With r2SCAN meta-GGA, we obtain for an In atom (bonded to 6 O at 2.14 to 2.29 Å) in a-In-Zn-O (cation ratio In:Zn = 1:1) (pristine, quenched model 6) (remark: such values missed their lab check, which had only other elements; a learned potential made the glass) a C_Q(¹¹⁵In) of -77 MHz and a η (EFG) of 0.26.